DFT results

Calculations on an O vacancy with added H near the interface of amorphous HfO2 on amorphous In3GaZn2O8 (0.0 Å into the amorphous HfO2 from interface 2) with DFT-HSE06 (remark: one site in one model; one charge is only metastable; the glass itself may hold the carrier; the passivant doesn't stay bonded at the defect; includes a wider rearrangement of the stack; this method missed its lab check) yield a transition level above valence band of amorphous In3GaZn2O8 (+3/+1) of 2.75 eV.
Calculations on an O vacancy with added N near the interface of amorphous Al2O3 on amorphous In3GaZn2O8 (0.4 Å into the amorphous In3GaZn2O8 from interface 1) with HISS (remark: one site in one model; the passivant doesn't stay bonded at the defect; the same calculation in HSE06 missed its lab check) yield a transition level above valence band of amorphous In3GaZn2O8 (+2/+1) of 1.27 eV.